Calculated properties

Within PBEsol, Y3MnAl3SiGe (P-6, hexagonal) (ferromagnetic) is found to have a net magnetic moment of 0.19 μB/atom. Within r2SCAN, Na2Nb2Se3S (P3m1) is found to have a bulk modulus of 73 GPa. ZrSeTe (P3m1) (-1.2% biaxial strain in the (0001) plane) was studied in rev-vdW-DF2, where its volume equals 26.9 Å³/atom. the zinc manganese fluoride ZnMnF<sub>6</sub> (P312) was studied in MACE-MPA-0 (machine-learned potential), where its bulk modulus equals 61 GPa.